Relaxed structures from a DFT study of these cases:
- P on Si's site with added H near the interface of SiO2 on Si(001) (model 3)
- P on Si's site near the interface of SiO2 on Si(001) (model 3)

They can include metastable forms and reference structures, such as a clean host or a free molecule. Learned potentials proposed many of the starting structures, and made any amorphous part.

A periodic cell (H7O69PSi132, charge +1, net moment 1 μB), relaxed in r2SCAN:
209
Lattice="10.8886 0 0 0 10.8886 0 0.5359 0.1607 30.0152" pbc="T T T"
O 8.341 2.665 0.231
O 2.834 8.17 0.155
Si 4.417 4.096 0.633
Si 1.677 7.081 0.6
Si 3.958 9.296 0.604
Si 1.299 1.279 0.715
Si 9.161 9.087 0.748
Si 7.261 1.541 0.772
Si 9.448 3.741 0.812
Si 7.469 7.364 0.768
Si 2.874 0.031 1.937
Si 2.835 5.396 1.855
Si 8.336 5.483 1.938
Si 5.592 8.196 1.944
Si 0.117 8.194 1.962
Si 5.698 2.763 2.061
Si 8.317 10.832 2.104
Si 0.052 2.602 2.185
Si 4.246 1.377 3.328
Si 1.502 4.07 3.325
Si 9.739 6.743 3.334
Si 4.236 6.751 3.269
Si 1.513 9.56 3.311
Si 7.004 4.154 3.406
Si 6.857 9.558 3.409
Si 9.635 1.256 3.536
Si 2.872 8.146 4.649
Si 8.282 8.092 4.625
Si 2.869 2.729 4.696
Si 0.176 5.42 4.736
Si 5.569 5.459 4.728
Si 5.543 0.027 4.77
Si 8.309 2.737 4.786
Si 0.224 10.852 4.764
Si 9.879 9.246 5.878
Si 1.518 1.375 6.107
Si 6.854 1.444 6.114
Si 4.202 4.104 6.085
Si 9.693 4.091 6.121
Si 1.543 6.784 6.073
Si 6.94 6.818 6.087
Si 4.189 9.52 6.081
H 8.957 10.185 6.803
Si 5.57 8.172 7.447
Si 0.146 2.724 7.472
Si 5.532 2.776 7.475
Si 2.871 5.449 7.456
Si 8.286 5.45 7.452
Si 0.189 8.098 7.468
Si 2.85 10.889 7.454
Si 8.038 0.276 7.725
Si 4.2 1.376 8.804
Si 1.498 4.093 8.82
Si 6.937 4.098 8.831
Si 4.211 6.829 8.834
Si 9.661 6.79 8.822
Si 1.478 9.538 8.811
Si 9.663 1.444 8.91
Si 6.846 9.543 8.896
P 8.283 8.159 10.137
Si 5.513 0.058 10.227
Si 2.861 2.733 10.181
Si 11.019 5.433 10.191
Si 5.59 5.471 10.174
Si 2.835 8.197 10.191
Si 11.002 10.875 10.179
Si 8.279 2.778 10.251
Si 1.496 1.364 11.539
Si 1.501 6.782 11.533
Si 6.952 6.838 11.544
Si 9.6 9.494 11.504
Si 6.862 1.424 11.579
Si 4.238 4.101 11.555
Si 9.668 4.12 11.597
Si 4.149 9.605 11.57
Si 10.939 8.078 12.841
Si 5.573 8.254 12.831
Si 8.18 10.845 12.822
Si 11.048 2.72 12.89
Si 2.899 5.457 12.909
Si 5.546 2.791 13.014
Si 8.324 5.495 12.951
Si 2.817 10.945 12.986
Si 9.589 1.306 14.077
Si 1.399 9.445 14.141
Si 4.286 6.889 14.213
Si 1.556 4.066 14.255
Si 6.875 9.537 14.289
Si 4.185 1.427 14.41
Si 6.953 4.184 14.359
Si 9.653 6.816 14.376
Si 10.869 10.758 15.417
Si 8.364 2.681 15.531
Si 2.805 8.179 15.512
Si 11.089 5.395 15.618
Si 5.758 5.774 15.682
Si 8.254 8.219 15.679
Si 5.56 10.914 15.701
Si 3.04 2.991 15.791
O 1.06 0.907 16.087
Si 10.096 3.642 16.798
Si 7.244 1.171 16.943
Si 4.207 4.649 16.902
Si 1.778 6.58 16.903
Si 3.979 9.633 16.901
Si 9.391 9.784 16.95
Si 0.814 2.006 17.257
O 2.326 2.614 17.274
Si 6.906 7.146 17.282
O 3 5.632 17.445
O 8.331 10.938 17.457
H 3.058 10.564 17.61
O 6.725 2.023 18.228
O 4.997 4.038 18.183
H 9.671 4.016 18.158
O 1.061 7.255 18.195
O 9.965 9.017 18.277
Si 5.359 8.544 18.402
O 11.188 1.186 18.549
Si 6.297 3.425 18.915
O 7.546 4.469 18.917
O 9.559 6.444 18.947
Si 10.608 7.691 18.976
Si 7.985 6.03 19.152
O 5.968 9.83 19.241
O 4.761 7.512 19.537
Si 10.921 1.214 20.146
O 5.845 3.125 20.416
O 9.332 1.153 20.503
O 11.043 8.112 20.471
O 0.675 2.589 20.666
O 7.729 6.325 20.738
Si 5.652 10.395 20.739
O 4.672 0.786 20.782
O 0.709 10.756 20.757
O 3.259 2.949 21.035
Si 4.561 7.654 21.149
Si 4.721 2.334 21.263
O 1.591 4.95 21.41
Si 10.947 9.423 21.42
O 7.048 10.867 21.373
O 3.037 7.248 21.493
O 4.925 9.187 21.548
Si 8.603 0.236 21.639
Si 1.779 3.331 21.577
O 9.367 9.698 21.675
O 5.519 6.662 21.98
Si 7.015 6.097 22.187
Si 2.336 6.054 22.331
O 6.997 4.536 22.641
O 5.221 2.507 22.795
O 0.812 9.15 22.812
O 8.753 0.969 23.061
O 1.503 2.807 23.076
O 3.485 5.227 23.119
O 7.712 6.949 23.375
O 1.358 6.672 23.45
Si 6.22 3.488 23.617
H 1.966 3.205 23.821
Si 0.678 8.038 23.976
O 10.028 7.718 24.256
Si 8.101 1.195 24.514
O 7.223 2.555 24.472
O 5.359 4.36 24.677
Si 3.932 5.104 24.657
Si 8.593 7.196 24.709
O 7.195 10.783 24.913
O 2.768 4.178 25.317
O 4.047 6.559 25.338
O 1.357 8.58 25.32
O 9.328 1.407 25.545
O 8.732 5.793 25.526
O 7.97 8.345 25.676
O 5.451 8.812 25.731
Si 6.899 9.537 25.916
H 2.83 10.573 25.854
O 0.771 2.668 26.165
Si 4.553 7.644 26.43
Si 2.155 9.415 26.448
Si 2.051 3.543 26.616
Si 10.17 2.216 26.653
O 9.371 3.59 26.999
Si 8.98 5.168 26.998
O 3.264 8.386 27.076
O 3.129 2.592 27.353
O 5.302 4.131 27.432
O 6.962 10.169 27.416
O 5.412 6.814 27.54
O 1.649 4.765 27.586
O 1.117 9.945 27.578
O 5.394 1.425 27.747
O 10.193 6.008 27.707
O 7.617 5.342 27.846
O 10.371 1.181 27.895
Si 4.583 2.795 28.021
Si 6.032 5.426 28.104
Si 6.171 0.201 28.481
Si 0.594 5.503 28.554
Si 11.039 10.756 28.584
O 9.927 9.733 29.193
O 1.389 6.7 29.297
O 5.117 10.142 29.272
H 7.71 7.303 29.35
O 7.214 0.883 29.507
O 4.435 3.083 29.615
O 10.938 4.414 29.614
H 2.339 2.397 29.743
O 5.773 5.343 29.714
O 0.965 0.322 29.906

A periodic cell (H7O69PSi132, charge +1, net moment 1 μB), relaxed in r2SCAN:
209
Lattice="10.8886 0 0 0 10.8886 0 0.5359 0.1607 30.0152" pbc="T T T"
O 2.822 8.197 0.147
O 8.33 2.713 0.238
Si 4.407 4.114 0.622
Si 1.666 7.106 0.59
Si 3.946 9.319 0.606
Si 1.296 1.295 0.697
Si 9.152 9.112 0.736
Si 7.259 1.571 0.759
Si 9.446 3.785 0.814
Si 7.46 7.394 0.752
Si 2.828 5.42 1.841
Si 2.854 0.048 1.941
Si 8.333 5.535 1.943
Si 5.583 8.215 1.935
Si 5.688 2.78 2.045
Si 0.104 8.216 1.958
Si 8.313 10.859 2.09
Si 0.059 2.632 2.161
Si 4.24 1.393 3.316
Si 1.499 4.097 3.315
Si 4.227 6.77 3.262
Si 1.49 9.577 3.318
Si 6.993 4.188 3.374
Si 9.722 6.799 3.361
Si 6.851 9.575 3.393
Si 9.646 1.286 3.508
Si 2.862 8.163 4.643
Si 2.87 2.745 4.681
Si 8.312 2.781 4.736
Si 0.168 5.447 4.726
Si 5.565 5.473 4.717
Si 8.284 8.176 4.674
Si 5.545 0.044 4.753
Si 0.19 10.867 4.777
Si 9.687 9.495 6.049
Si 1.523 1.386 6.086
Si 6.911 1.443 6.062
Si 4.214 4.097 6.074
Si 9.696 4.102 6.106
Si 1.514 6.819 6.071
Si 6.945 6.825 6.073
Si 4.191 9.532 6.07
Si 8.469 0.178 7.273
Si 2.84 5.439 7.441
Si 8.292 5.453 7.444
Si 5.51 8.107 7.423
Si 11.02 8.168 7.448
Si 2.846 10.891 7.443
Si 0.163 2.736 7.457
Si 5.568 2.753 7.457
H 7.583 10.143 8.188
Si 4.206 1.376 8.783
Si 9.69 1.405 8.842
Si 1.501 4.083 8.818
Si 6.944 4.091 8.818
Si 4.179 6.785 8.828
Si 9.681 6.785 8.811
Si 1.483 9.528 8.806
Si 6.563 9.19 9.196
Si 5.482 0.071 10.245
Si 2.866 2.719 10.173
Si 8.281 2.731 10.198
Si 5.588 5.448 10.167
Si 11.021 5.416 10.183
P 8.298 8.086 10.187
Si 2.832 8.18 10.185
Si 11.007 10.861 10.167
Si 1.5 1.343 11.533
Si 1.499 6.765 11.531
Si 9.611 9.477 11.505
Si 6.875 1.407 11.571
Si 4.244 4.079 11.553
Si 9.669 4.072 11.565
Si 6.951 6.79 11.563
Si 4.14 9.586 11.573
Si 10.939 8.056 12.843
Si 5.576 8.233 12.821
Si 8.184 10.82 12.819
Si 11.051 2.698 12.877
Si 2.903 5.44 12.904
Si 8.323 5.428 12.949
Si 5.55 2.767 13.011
Si 2.803 10.92 12.99
Si 9.591 1.285 14.069
Si 1.393 9.419 14.15
Si 1.556 4.048 14.245
Si 4.287 6.873 14.21
Si 6.872 9.514 14.285
Si 4.183 1.402 14.4
Si 6.951 4.147 14.372
Si 9.648 6.777 14.36
Si 10.864 10.738 15.415
Si 8.367 2.65 15.535
Si 2.806 8.157 15.515
Si 11.091 5.375 15.612
Si 5.759 5.754 15.678
Si 8.255 8.189 15.666
Si 5.559 10.895 15.694
Si 3.041 2.971 15.779
O 1.057 0.885 16.084
Si 10.098 3.623 16.793
Si 7.245 1.143 16.943
Si 4.207 4.627 16.895
Si 1.779 6.557 16.904
Si 3.978 9.617 16.896
Si 9.388 9.757 16.942
Si 0.816 1.989 17.25
O 2.329 2.593 17.263
Si 6.905 7.13 17.277
O 2.999 5.605 17.443
O 8.32 10.899 17.457
H 3.056 10.549 17.604
O 6.732 2 18.229
O 5 4.011 18.171
H 9.675 3.998 18.153
O 1.063 7.227 18.2
O 9.969 8.992 18.267
Si 5.36 8.535 18.396
O 11.189 1.175 18.546
Si 6.301 3.405 18.908
O 7.547 4.452 18.91
O 9.559 6.424 18.948
Si 10.609 7.67 18.975
Si 7.983 6.014 19.145
O 5.965 9.823 19.236
O 4.758 7.506 19.531
Si 10.922 1.207 20.142
O 5.848 3.115 20.411
O 9.332 1.149 20.499
O 11.038 8.102 20.469
O 0.677 2.581 20.662
O 7.718 6.317 20.729
Si 5.649 10.391 20.732
O 4.669 0.782 20.776
O 0.707 10.748 20.752
O 3.26 2.949 21.025
Si 4.554 7.652 21.142
Si 4.719 2.329 21.257
O 1.587 4.947 21.403
Si 10.942 9.416 21.415
O 7.045 10.863 21.366
O 3.028 7.249 21.484
O 4.918 9.185 21.541
Si 8.6 0.233 21.634
Si 1.78 3.328 21.57
O 9.364 9.695 21.67
O 5.511 6.662 21.974
Si 7.007 6.097 22.179
Si 2.329 6.054 22.322
O 6.989 4.538 22.636
O 5.216 2.505 22.789
O 0.807 9.147 22.808
O 8.747 0.968 23.055
O 1.509 2.805 23.07
O 3.481 5.231 23.109
O 1.351 6.67 23.444
O 7.704 6.955 23.363
Si 6.213 3.49 23.612
H 1.963 3.213 23.815
Si 0.67 8.035 23.971
O 10.02 7.718 24.249
Si 8.098 1.202 24.508
O 7.219 2.56 24.466
Si 3.927 5.114 24.648
O 5.35 4.361 24.67
Si 8.581 7.202 24.7
O 7.193 10.793 24.913
O 2.757 4.198 25.308
O 4.047 6.57 25.326
O 1.346 8.577 25.318
O 9.327 1.419 25.538
O 8.715 5.797 25.515
O 7.962 8.352 25.669
O 5.445 8.825 25.722
H 2.822 10.574 25.83
Si 6.893 9.546 25.913
O 0.764 2.687 26.159
Si 4.549 7.655 26.419
Si 2.149 9.422 26.436
Si 10.164 2.231 26.646
Si 2.045 3.561 26.609
O 9.362 3.603 26.995
Si 8.973 5.181 26.989
O 3.259 8.396 27.066
O 3.127 2.609 27.338
O 5.303 4.146 27.423
O 6.95 10.176 27.416
O 5.409 6.828 27.53
O 1.648 4.782 27.585
O 1.117 9.963 27.567
O 5.388 1.44 27.738
O 10.191 6.027 27.683
O 7.616 5.359 27.844
O 10.368 1.197 27.889
Si 4.579 2.812 28.01
Si 6.03 5.442 28.096
Si 6.17 0.222 28.477
Si 0.589 5.53 28.54
Si 11.036 10.77 28.573
O 9.923 9.746 29.178
O 1.382 6.73 29.282
H 7.703 7.323 29.336
O 5.117 10.176 29.285
O 7.223 0.916 29.485
O 4.424 3.103 29.602
O 10.926 4.452 29.607
H 2.342 2.393 29.71
O 5.767 5.36 29.706
O 0.956 0.333 29.901

A periodic cell (H7O69PSi132, charge +1, net moment 1 μB), relaxed in r2SCAN:
209
Lattice="10.8886 0 0 0 10.8886 0 0.5359 0.1607 30.0152" pbc="T T T"
O 8.33 2.708 0.247
O 2.818 8.199 0.152
Si 4.41 4.116 0.625
Si 1.662 7.109 0.595
Si 3.94 9.321 0.613
Si 1.292 1.292 0.703
Si 9.148 9.108 0.739
Si 7.254 1.572 0.767
Si 9.444 3.782 0.821
Si 7.458 7.388 0.761
Si 2.828 5.423 1.85
Si 5.581 8.215 1.941
Si 2.843 0.047 1.959
Si 8.331 5.529 1.962
Si 0.102 8.219 1.97
Si 5.686 2.79 2.066
Si 8.304 10.851 2.099
Si 0.055 2.627 2.172
Si 4.235 1.395 3.322
Si 1.497 4.096 3.317
Si 4.226 6.774 3.269
Si 1.482 9.577 3.344
Si 6.995 4.189 3.402
Si 9.725 6.796 3.368
Si 6.845 9.57 3.405
Si 9.632 1.283 3.511
Si 2.866 2.751 4.69
Si 0.17 5.444 4.736
Si 5.568 5.5 4.743
Si 2.867 8.167 4.664
Si 8.287 8.169 4.685
Si 5.532 0.044 4.761
Si 8.297 2.756 4.765
Si 0.16 10.86 4.802
Si 1.505 1.391 6.081
Si 6.905 1.403 6.091
Si 4.216 4.111 6.075
Si 9.692 4.093 6.104
Si 1.516 6.821 6.078
Si 6.945 6.857 6.109
Si 4.214 9.522 6.1
Si 9.642 9.503 6.082
Si 8.322 0.043 7.395
Si 8.283 5.438 7.438
Si 2.827 10.886 7.431
Si 0.157 2.737 7.468
Si 5.554 2.749 7.452
Si 2.879 5.48 7.455
Si 5.633 8.245 7.522
Si 11.002 8.155 7.451
Si 4.165 1.384 8.765
Si 9.662 1.372 8.805
Si 1.523 4.095 8.806
Si 6.941 4.077 8.815
Si 9.683 6.737 8.812
Si 4.245 6.843 8.825
Si 1.478 9.517 8.8
Si 7.083 9.693 8.976
H 7.936 10.52 10.041
P 8.328 8.041 10.147
Si 5.457 0.083 10.186
Si 2.857 2.725 10.176
Si 8.275 2.706 10.191
Si 5.592 5.445 10.164
Si 11.036 5.395 10.186
Si 2.831 8.17 10.18
Si 10.993 10.855 10.154
Si 1.498 1.331 11.518
Si 4.237 4.085 11.547
Si 1.499 6.761 11.529
Si 6.97 6.778 11.541
Si 9.592 9.454 11.471
Si 4.159 9.576 11.533
Si 6.834 1.405 11.557
Si 9.667 4.056 11.551
Si 10.943 8.065 12.829
Si 5.588 8.227 12.806
Si 8.169 10.815 12.783
Si 11.05 2.686 12.871
Si 2.9 5.44 12.901
Si 8.332 5.432 12.936
Si 5.547 2.782 13.005
Si 2.83 10.918 12.964
Si 9.584 1.268 14.047
Si 1.417 9.415 14.129
Si 1.558 4.038 14.237
Si 4.295 6.871 14.197
Si 9.661 6.778 14.347
Si 6.881 9.512 14.27
Si 4.192 1.403 14.39
Si 6.958 4.152 14.36
Si 10.873 10.731 15.391
Si 8.373 2.647 15.515
Si 2.817 8.155 15.507
Si 11.097 5.371 15.602
Si 5.767 5.755 15.67
Si 8.257 8.181 15.653
Si 5.568 10.892 15.682
Si 3.042 2.963 15.773
O 1.048 0.889 16.071
Si 10.097 3.623 16.78
Si 7.255 1.142 16.93
Si 4.214 4.621 16.883
Si 1.786 6.553 16.894
Si 3.986 9.618 16.888
Si 9.396 9.749 16.923
Si 0.811 1.989 17.241
O 2.327 2.588 17.255
Si 6.909 7.13 17.272
O 3.007 5.6 17.432
O 8.337 10.9 17.437
H 3.063 10.552 17.592
H 9.664 3.997 18.137
O 6.746 1.998 18.219
O 5.008 4.004 18.159
O 1.069 7.221 18.19
O 9.977 8.988 18.25
Si 5.364 8.536 18.393
O 11.185 1.177 18.539
Si 6.308 3.401 18.899
O 7.551 4.453 18.907
O 9.562 6.423 18.942
Si 10.615 7.668 18.963
Si 7.986 6.014 19.142
O 5.97 9.823 19.234
O 4.759 7.508 19.527
Si 10.922 1.209 20.135
O 5.853 3.109 20.401
O 9.333 1.152 20.498
O 11.042 8.102 20.458
O 0.681 2.58 20.657
O 7.722 6.318 20.726
Si 5.651 10.391 20.73
O 0.707 10.748 20.743
O 4.668 0.78 20.773
O 3.264 2.954 21.019
Si 4.555 7.652 21.138
Si 4.722 2.329 21.249
O 1.587 4.947 21.404
Si 10.942 9.415 21.404
O 7.045 10.867 21.365
O 3.03 7.248 21.482
O 4.92 9.185 21.539
Si 8.601 0.232 21.63
Si 1.784 3.328 21.565
O 9.363 9.692 21.658
O 5.513 6.662 21.971
Si 7.01 6.099 22.176
Si 2.329 6.054 22.322
O 6.991 4.541 22.635
O 5.218 2.507 22.782
O 0.803 9.147 22.799
O 8.751 0.958 23.057
O 1.516 2.801 23.066
O 3.48 5.232 23.111
O 1.349 6.672 23.441
O 7.707 6.957 23.361
Si 6.214 3.49 23.607
H 1.969 3.209 23.811
Si 0.669 8.04 23.966
O 10.02 7.724 24.252
Si 8.1 1.201 24.507
O 7.221 2.56 24.459
Si 3.928 5.114 24.649
O 5.349 4.357 24.669
Si 8.581 7.205 24.7
O 7.193 10.795 24.921
O 2.757 4.201 25.315
O 4.052 6.57 25.327
O 1.349 8.586 25.308
O 9.329 1.423 25.535
O 8.717 5.8 25.514
O 7.958 8.352 25.671
O 5.442 8.829 25.729
H 2.821 10.581 25.84
Si 6.892 9.548 25.92
O 0.764 2.69 26.163
Si 4.546 7.657 26.422
Si 2.146 9.424 26.436
Si 10.163 2.233 26.647
Si 2.043 3.565 26.614
O 9.36 3.605 26.996
Si 8.972 5.184 26.988
O 3.254 8.395 27.065
O 3.123 2.613 27.346
O 5.3 4.148 27.426
O 6.946 10.176 27.424
O 5.404 6.831 27.536
O 1.644 4.783 27.592
O 1.109 9.959 27.566
O 5.384 1.442 27.738
O 10.188 6.029 27.685
O 7.613 5.363 27.841
O 10.363 1.196 27.889
Si 4.577 2.814 28.013
Si 6.028 5.445 28.097
Si 6.163 0.225 28.482
Si 0.584 5.532 28.545
Si 11.032 10.77 28.573
O 9.92 9.746 29.183
O 1.375 6.733 29.289
H 7.706 7.311 29.344
O 5.106 10.185 29.292
O 7.211 0.925 29.493
O 4.428 3.104 29.607
O 10.917 4.456 29.612
H 2.345 2.395 29.724
O 5.77 5.361 29.709
O 0.956 0.335 29.898

A periodic cell (H7O69PSi132, charge +2), relaxed in HSE06:
209
Lattice="10.8886 0 0 0 10.8886 0 0.5359 0.1607 30.0152" pbc="T T T"
O 2.835 8.17 0.185
O 8.331 2.684 0.267
Si 4.417 4.105 0.63
Si 1.679 7.079 0.608
Si 3.953 9.297 0.624
Si 1.294 1.27 0.721
Si 7.256 1.548 0.776
Si 9.445 3.752 0.833
Si 7.473 7.369 0.795
Si 9.165 9.094 0.757
Si 2.841 5.402 1.863
Si 2.857 0.023 1.96
Si 8.329 5.487 1.967
Si 0.115 8.192 1.97
Si 5.589 8.197 1.957
Si 5.687 2.761 2.06
Si 8.314 10.837 2.104
Si 0.055 2.605 2.188
Si 4.243 1.374 3.332
Si 1.506 4.072 3.326
Si 9.746 6.743 3.347
Si 4.234 6.752 3.278
Si 1.505 9.546 3.33
Si 6.993 4.146 3.413
Si 6.853 9.565 3.406
Si 9.629 1.264 3.531
Si 8.262 8.09 4.623
Si 2.872 2.729 4.695
Si 0.182 5.417 4.742
Si 5.565 5.455 4.73
Si 2.874 8.143 4.66
Si 8.31 2.741 4.79
Si 0.22 10.877 4.767
Si 5.539 10.912 4.775
Si 9.864 9.261 5.866
Si 1.529 1.381 6.113
Si 6.854 1.444 6.115
Si 4.199 4.102 6.083
Si 9.694 4.092 6.122
Si 1.54 6.785 6.079
Si 6.936 6.808 6.09
Si 4.188 9.519 6.087
H 8.881 10.17 6.729
Si 5.564 8.162 7.448
Si 0.154 2.731 7.468
Si 5.527 2.78 7.484
Si 2.869 5.45 7.466
Si 8.283 5.442 7.45
Si 0.176 8.11 7.485
Si 2.853 10.886 7.456
Si 8.088 0.232 7.703
Si 4.197 1.373 8.804
Si 1.5 4.095 8.825
Si 6.937 4.097 8.832
Si 4.212 6.822 8.84
Si 9.643 6.788 8.822
Si 1.486 9.539 8.816
Si 9.694 1.429 8.902
Si 6.86 9.514 8.893
Si 2.865 2.732 10.187
Si 8.274 2.762 10.239
Si 11.016 5.436 10.194
Si 5.593 5.466 10.178
Si 2.834 8.188 10.193
P 8.288 8.157 10.152
Si 5.516 10.941 10.224
Si 11.014 10.866 10.193
Si 1.508 1.358 11.541
Si 1.502 6.777 11.539
Si 6.956 6.829 11.547
Si 9.607 9.491 11.515
Si 6.867 1.413 11.579
Si 4.244 4.096 11.556
Si 9.672 4.104 11.582
Si 4.154 9.591 11.561
Si 10.945 8.072 12.846
Si 5.576 8.247 12.828
Si 8.184 10.836 12.823
Si 11.053 2.713 12.879
Si 2.905 5.451 12.907
Si 8.328 5.477 12.94
Si 5.549 2.786 13.011
Si 2.832 10.937 12.979
Si 9.596 1.303 14.064
Si 1.411 9.444 14.138
Si 1.557 4.059 14.241
Si 4.289 6.883 14.207
Si 6.874 9.528 14.284
Si 4.19 1.419 14.403
Si 6.953 4.18 14.351
Si 9.651 6.805 14.364
Si 10.87 10.755 15.404
Si 8.369 2.677 15.509
Si 2.814 8.174 15.507
Si 11.094 5.39 15.594
Si 5.762 5.772 15.673
Si 8.242 8.198 15.668
Si 5.564 10.907 15.69
Si 3.033 2.981 15.778
O 1.047 0.898 16.093
Si 10.097 3.643 16.77
Si 7.25 1.167 16.922
Si 4.207 4.638 16.883
Si 1.779 6.571 16.888
Si 3.988 9.627 16.894
Si 9.386 9.769 16.921
Si 0.807 2.007 17.253
O 2.319 2.61 17.251
Si 6.903 7.136 17.286
O 3.001 5.621 17.413
O 8.333 10.928 17.415
H 3.06 10.565 17.58
O 5.011 4.03 18.147
H 9.654 4.039 18.116
O 6.737 2.029 18.195
O 1.051 7.237 18.169
O 9.97 8.998 18.231
Si 5.359 8.544 18.407
O 11.171 1.218 18.553
Si 6.301 3.42 18.898
O 7.547 4.465 18.903
O 9.556 6.446 18.942
Si 10.608 7.688 18.958
Si 7.99 6.019 19.157
O 5.96 9.834 19.232
O 4.765 7.517 19.536
Si 10.918 1.235 20.154
O 5.835 3.118 20.389
O 11.051 8.134 20.438
O 9.334 1.175 20.521
O 0.678 2.604 20.668
O 7.732 6.308 20.737
Si 5.651 10.4 20.732
O 0.707 10.771 20.742
O 4.67 0.787 20.768
O 3.258 2.953 21.031
Si 4.717 2.333 21.249
Si 4.568 7.661 21.151
O 1.597 4.956 21.426
Si 10.945 9.436 21.396
O 7.05 10.87 21.353
O 3.05 7.246 21.491
O 4.924 9.196 21.539
Si 8.601 0.237 21.635
Si 1.784 3.338 21.582
O 9.365 9.702 21.639
O 5.539 6.686 21.981
Si 7.024 6.099 22.191
Si 2.341 6.065 22.338
O 6.98 4.544 22.647
O 5.225 2.505 22.774
O 0.796 9.159 22.791
O 8.743 0.934 23.072
O 1.512 2.803 23.075
O 3.484 5.244 23.133
O 1.362 6.698 23.445
O 7.74 6.94 23.372
Si 6.21 3.483 23.61
H 1.958 3.208 23.823
Si 0.679 8.062 23.966
O 10.039 7.736 24.276
Si 8.093 1.193 24.516
O 7.218 2.55 24.454
O 5.339 4.33 24.679
Si 3.928 5.1 24.666
Si 8.603 7.206 24.713
O 7.186 10.795 24.944
O 2.752 4.192 25.328
O 1.369 8.625 25.294
O 4.065 6.546 25.355
O 9.319 1.424 25.544
O 8.745 5.811 25.541
O 7.964 8.354 25.67
O 5.449 8.808 25.75
Si 6.893 9.538 25.928
H 2.846 10.597 25.887
O 0.768 2.668 26.18
Si 4.55 7.641 26.44
Si 2.16 9.428 26.445
Si 2.044 3.547 26.622
Si 10.163 2.22 26.652
O 9.373 3.599 27.01
Si 8.982 5.175 27.005
O 3.254 8.382 27.07
O 3.129 2.607 27.361
O 5.315 4.129 27.45
O 6.942 10.162 27.436
O 1.637 4.755 27.608
O 5.399 6.815 27.562
O 1.114 9.942 27.581
O 10.189 6.008 27.733
O 5.383 1.429 27.777
O 10.361 1.174 27.889
O 7.618 5.356 27.852
Si 4.58 2.804 28.028
Si 6.035 5.432 28.109
Si 6.167 0.206 28.495
Si 0.591 5.503 28.567
Si 11.037 10.757 28.576
O 9.935 9.733 29.21
O 1.393 6.692 29.318
O 5.121 10.163 29.318
H 7.721 7.286 29.382
O 7.216 0.889 29.517
O 4.419 3.102 29.622
O 10.937 4.436 29.651
O 5.782 5.345 29.725
H 2.374 2.386 29.773
O 0.959 0.332 29.903
